DFT results

hydroxylated α-Al2O3(0001) (15.3 bridging OH/nm²), ordered monolayer of the aminosilane C22H49NSi (O-H* + R-SiMe2(NMe2) → O-SiMe2R* + HNMe2, R = octadecyl), 2-molecule cell, 2.04 molecules/nm² by BEEF-vdW on rev-vdW-DF2 geometries (remark: not checked against measurements) -> per-molecule reaction energy ΔEr (from the uncoated surface and gaseous reactant, ΔEr < 0 favorable) -1.20 eV
bare Ag(111), ordered monolayer of the thiol C8H18S (R-SH → RS* + ½ H2, R = octyl), 5.56 molecules per nm², 2 per cell by optB88-vdW on rev-vdW-DF2 geometries (remark: not checked against measurements; without the metal adatoms that real thiolates bind) -> per-molecule reaction energy ΔEr (from the uncoated surface and gaseous reactant, ΔEr < 0 favorable) -1.54 eV
bare (100)-oriented TiN surface, ordered monolayer of the carboxylic acid C13H10O2 (R-COOH → RCOO* + ½ H2, R = biphenyl-4-yl), 2-molecule cell, 4.48 molecules/nm² by BEEF-vdW on rev-vdW-DF2 geometries (remark: not checked against measurements) -> per-molecule reaction energy ΔEr (from the uncoated surface and gaseous reactant, ΔEr < 0 favorable) -2.58 eV, work function of the surface without the monolayer 3.14 eV
bare (111)-oriented Cu2O surface, ordered monolayer of the thiol C11H24OS (R-SH → RS* + H*, R = 11-hydroxyundecyl, H* on a surface anion), 3-molecule cell, 4.84 molecules/nm² by optB88-vdW on rev-vdW-DF2 geometries (remark: not checked against measurements; a non-stoichiometric surface may be more stable; the molecules pull a cation off the surface, and may etch it) -> per-molecule reaction energy ΔEr (from the uncoated surface and gaseous reactant, ΔEr < 0 favorable) -3.07 eV
bare Cu(111), ordered monolayer of the phosphonic acid C12H27O3P (R-PO(OH)2 → RPO3* + H2, R = dodecyl), 4.55 molecules per nm², 1 per cell by BEEF-vdW on rev-vdW-DF2 geometries (remark: not checked against measurements) -> per-molecule reaction energy ΔEr (from the uncoated surface and gaseous reactant, ΔEr < 0 favorable) -0.96 eV, work function of the surface without the monolayer 4.98 eV
adsorbate-free anatase TiO2(101), ordered monolayer of the amine C10H6F17N (R-NH2 → RNH2*, R = 1H,1H,2H,2H-perfluorodecyl), 1-molecule cell, 2.58 molecules/nm² by optB88-vdW on rev-vdW-DF2 geometries (remark: not checked against measurements) -> per-molecule reaction energy ΔEr (from the uncoated surface and gaseous reactant, ΔEr < 0 favorable) -2.50 eV
Co(0001) (clean surface), ordered monolayer of the amine C12H27N (R-NH2 → RNH2*, R = dodecyl), 2-molecule cell, 5.44 molecules/nm² by BEEF-vdW on rev-vdW-DF2 geometries (remark: not checked against measurements) -> per-molecule reaction energy ΔEr (from the uncoated surface and gaseous reactant, ΔEr < 0 favorable) -1.04 eV, work function of the surface without the monolayer 5.14 eV
bare W(110), ordered monolayer of the carboxylic acid C13H26O2 (R-COOH → RCOO* + ½ H2, R = dodecyl), 4.72 molecules per nm², 1 per cell by rev-vdW-DF2 (remark: not checked against measurements) -> per-molecule reaction energy ΔEr (from the uncoated surface and gaseous reactant, ΔEr < 0 favorable) -3.12 eV, monolayer formation energy per unit area from the uncoated surface and the gas (negative if favourable) -14.7 eV/nm², work function of the surface without the monolayer 5.07 eV
Ta(110) (clean surface), ordered monolayer of the thiol C4H10S (R-SH → RS* + ½ H2, R = butyl), 2-molecule cell, 3.72 molecules/nm² by optB88-vdW on rev-vdW-DF2 geometries (remark: not checked against measurements) -> per-molecule reaction energy ΔEr (from the uncoated surface and gaseous reactant, ΔEr < 0 favorable) -3.10 eV
bare Rh(111), ordered monolayer of the thiol C8H18S (R-SH → RS* + ½ H2, R = octyl), 4.02 molecules per nm², 1 per cell by r²SCAN+rVV10 on rev-vdW-DF2 geometries (remark: not checked against measurements) -> per-molecule reaction energy ΔEr (from the uncoated surface and gaseous reactant, ΔEr < 0 favorable) -2.83 eV, work function of the surface without the monolayer 5.24 eV
bare wurtzite ZnO(10-10), ordered monolayer of the phosphonic acid C7H9O3P (R-PO(OH)2 → RPO3H* + H*, R = benzyl, H* on a surface anion), 3.98 molecules per nm², 2 per cell by optB88-vdW on rev-vdW-DF2 geometries (remark: not checked against measurements; protons moved, so the layer isn't quite the equation's product) -> per-molecule reaction energy ΔEr (from the uncoated surface and gaseous reactant, ΔEr < 0 favorable) -3.58 eV
(101) surface of α-cristobalite SiO2 with a single-silanol density of 4.9 nm⁻², ordered monolayer of the silanetriol C4H12O3Si (O-H* + R-Si(OH)3 → O-Si(OH)2R* + H2O, R = butyl), 2-molecule cell, 4.9 molecules/nm² by r²SCAN+rVV10 on rev-vdW-DF2 geometries (remark: not checked against measurements; the silanes aren't cross-linked) -> per-molecule reaction energy ΔEr (from the uncoated surface and gaseous reactant, ΔEr < 0 favorable) -1.00 eV
Mo(110) (clean surface), ordered monolayer of the alcohol C12H26O (R-OH → RO* + ½ H2, R = dodecyl), 1-molecule cell, 3.58 molecules/nm² by rev-vdW-DF2 (remark: not checked against measurements) -> per-molecule reaction energy ΔEr (from the uncoated surface and gaseous reactant, ΔEr < 0 favorable) -2.66 eV, monolayer formation energy per unit area from the uncoated surface and the gas (negative if favourable) -9.5 eV/nm², work function of the surface without the monolayer 4.86 eV
4H-SiC(0001), with one OH on each top Si atom, ordered monolayer of the silanetriol C12H28O3Si (O-H* + R-Si(OH)3 → O-Si(OH)2R* + H2O, R = dodecyl), 2-molecule cell, 4.88 molecules/nm² by r²SCAN+rVV10 on rev-vdW-DF2 geometries (remark: not checked against measurements; on the hexagonally stacked one of this polytype's two terraces; the silanes aren't cross-linked) -> per-molecule reaction energy ΔEr (from the uncoated surface and gaseous reactant, ΔEr < 0 favorable) -0.85 eV
clean monoclinic HfO2(001), ordered monolayer of the amine C4H11N (R-NH2 → RNH2*, R = butyl), 2-molecule cell, 2.53 molecules/nm² by r²SCAN+rVV10 on rev-vdW-DF2 geometries (remark: not checked against measurements; includes a rearrangement of the surface) -> per-molecule reaction energy ΔEr (from the uncoated surface and gaseous reactant, ΔEr < 0 favorable) -2.23 eV
Si(111) with a full monolayer of atomic H in atop positions, ordered monolayer of the alkyne C14H26 (Si-H* + R-C≡CH → Si-CH=CHR*, R = dodecyl), 2-molecule cell, 5.21 molecules/nm² by r²SCAN+rVV10 on rev-vdW-DF2 geometries (remark: not checked against measurements) -> per-molecule reaction energy ΔEr (from the uncoated surface and gaseous reactant, ΔEr < 0 favorable) -2.61 eV
Au(111) (clean surface), ordered monolayer of the thiol C11H25NS (R-SH → RS* + ½ H2, R = 11-aminoundecyl), 2-molecule cell, 5.49 molecules/nm² by BEEF-vdW on rev-vdW-DF2 geometries (remark: not checked against measurements; without the metal adatoms that real thiolates bind; without the herringbone reconstruction) -> per-molecule reaction energy ΔEr (from the uncoated surface and gaseous reactant, ΔEr < 0 favorable) -0.55 eV
clean monoclinic ZrO2(-111), ordered monolayer of the carboxylic acid C7H6O2 (R-COOH → RCOO* + H*, R = phenyl, H* on a surface anion), 1-molecule cell, 2.25 molecules/nm² by rev-vdW-DF2 (remark: not checked against measurements) -> per-molecule reaction energy ΔEr (from the uncoated surface and gaseous reactant, ΔEr < 0 favorable) -2.60 eV, monolayer formation energy per unit area from the uncoated surface and the gas (negative if favourable) -5.9 eV/nm²
clean monoclinic WO3(001), ordered monolayer of the sulfonic acid C6H6O3S (R-SO3H → RSO3* + H*, R = phenyl, H* on a surface anion), 2-molecule cell, 3.69 molecules/nm² by BEEF-vdW on rev-vdW-DF2 geometries (remark: not checked against measurements; protons moved, so the layer isn't quite the equation's product) -> per-molecule reaction energy ΔEr (from the uncoated surface and gaseous reactant, ΔEr < 0 favorable) -0.97 eV
bare rutile SnO2(110), ordered monolayer of the thiol C8H18S (R-SH → RS* + H*, R = octyl, H* on a surface anion), 1-molecule cell, 2.33 molecules/nm² by BEEF-vdW on rev-vdW-DF2 geometries (remark: not checked against measurements; sensitive to the slab's thickness) -> per-molecule reaction energy ΔEr (from the uncoated surface and gaseous reactant, ΔEr < 0 favorable) -2.06 eV
Ru(0001) (clean surface), ordered monolayer of the phosphonic acid C10H6F17O3P (R-PO(OH)2 → RPO3* + H2, R = 1H,1H,2H,2H-perfluorodecyl), 2-molecule cell, 3.17 molecules/nm² by r²SCAN+rVV10 on rev-vdW-DF2 geometries (remark: not checked against measurements) -> per-molecule reaction energy ΔEr (from the uncoated surface and gaseous reactant, ΔEr < 0 favorable) -2.96 eV, work function of the surface without the monolayer 5.18 eV